formula & symmetry & system & method & remark & WF [eV] \\
\hline
technetium phosphide TcP₃ & Pnma, No. 62 & (0 1 0) face, 7.7 Å thick & HISS & - & 4.70 \\
intermetallic CaMg₃ & P6₃/mmc, No. 194 & (101̄1) face, 15.7 Å thick & r2SCAN & - & 3.52 \\
intermetallic Fe₂Ir₅Ni₂ & C2/m, No. 12 & (0 0 1) face, 11.1 Å thick & r2SCAN & not the ground state & 5.08 \\
FeNi2 & P-62m & (10-10) surface, 17.6 Å film & r2SCAN & - & 4.78 \\